Simulation summary

a-InGaZnO₄ model prepared by cooling at 3 K/ps, Zn atom (bonded to 4 O; 2.99 Å from the defect) at interstitial H (charge -1; as H on metal; nearest metals Zn at 1.5 Å, Ga at 2.5 Å, Ga at 2.7 Å, In at 2.9 Å and Ga at 3.0 Å)
functional: LAK on r2SCAN geometries
remark: such values missed their lab check; a learned potential made the glass; usually not the lowest form at this charge; includes a lasting rearrangement of the glass
quadrupole coupling C_Q of ⁶⁷Zn: 18.9 MHz